DFT results

compound, symmetry, system, theory, remark, result
La3Rh2AgIn3, P31m, "neutral La vacancy, 27-atom cell, from the pure elements", HSE, doubtful: it includes the strain energy of another functional's geometry, formation energy 3.03 eV
Ga5InN5Sb, P3m1, "P replacing N (site 3 of 5), 1/15 substitution", r²SCAN, -, lattice constant a 3.307 Å; lattice constant c 18.78 Å; mean distance from the doped site to its 4 nearest neighbours 2.412 Å; change in volume per atom -0.498 %
(010) In4Ba3Ge2 surface, C2/m, 9.5 Å thin film, HISS, -, calculated band gap 0.00 eV
MoMg3O6, R3, "Li replacing Mg (site 1 of 3), 1/21 substitution", r²SCAN, -, lattice constant a 5.120 Å; lattice constant c 13.82 Å; mean distance from the doped site to its 6 nearest neighbours 2.182 Å; change in volume per atom -0.032 %